Nb3AuSn (space group P21/m) by DFT-r2SCAN => unscreened plasma energy of the conduction electrons 2.56 eV, smallest principal value of unscreened ħω_p 2.21 eV, first (lowest) plasmon energy 16.22 eV, solar absorptance at zero transmittance 41 %, luminous transmittance of a 10 nm thick film 18 %, width of the hyperbolic frequency range 0.00 eV
RbFe(CO3)2 (space group R-3) by r2SCAN+U => average electron effective mass 7.60 m0
Nb2Rh3Pd3 (space group Pmmm) by DFT-r2SCAN => electron occupation of the 4d subshell per niobium atom 4.0, centroid of the occupied Nb 4d PDOS (E_F = 0) -3.34 eV, electron occupation of the 4d subshell per rhodium atom 8.3, centroid of the occupied Rh 4d PDOS (E_F = 0) -2.81 eV, electron occupation of the 4d subshell per palladium atom 9.2, centroid of the occupied Pd 4d PDOS (E_F = 0) -3.61 eV
ScZr4TiSi4 (space group P4/m) by DFT-r2SCAN => net magnetization 0.077 T, DOS spin polarization at E_F 16 %
Ba6TeSe3Cl2 (space group C2/m) by r2SCAN+rVV10 => electron occupation of the 4p subshell per selenium atom 5.4, centroid of the occupied Se 4p PDOS (E_F = 0) -3.90 eV, electron occupation of the 3p subshell per chlorine atom 5.8, centroid of the occupied Cl 3p PDOS (E_F = 0) -6.59 eV
InSn(BF4)F2 (space group C2), 119Sn Mössbauer spectrum by r2SCAN+rVV10 => Sn isomer shift δ (vs. CaSnO3 or SnO2) 3.46 mm/s, nuclear quadrupole splitting of Sn 2.60 mm/s, principal EFG component V_zz at the Sn site -29.7 ×10²¹ V/m², asymmetry parameter η of the Sn EFG tensor 0.60
SrCa2MgRh (space group P4/mmm) by DFT-r2SCAN => R(450 nm) 50 %, R(550 nm) 52 %, R(633 nm) 52 %, R(650 nm) 52 %
Ba2TeS (space group Pmmn) by r2SCAN+rVV10 => E above hull 40 meV per atom, energy of cohesion 4.75 eV per atom, ρ_calc 4.77 g/cm3, ΔE_f with SOC -2.239 eV per atom
KGaF4 (space group Cmcm) by r2SCAN shifted to the HSE06 gap => refractive index along the a axis at 589 nm 1.41, refractive index n along [010] at λ = 589 nm 1.42, index of refraction for c-polarized light (589 nm) 1.41
Ag5As (space group Amm2) by DFT-r2SCAN => ΔE_f 0.09 eV per atom
defect chalcopyrite HgIn2Te4 by r2SCAN+rVV10 => m_h* (ab plane) 0.43 m0, effective mass of holes in the c direction 0.54 m0
AuNp(PO4)2 (space group P-1) by DFT-r2SCAN => unsigned on-site spin magnetic moment (Np, w/ SOC) 1.74 μ_B, total spin mag. moment incl. SO coupling 1.88 μB per formula unit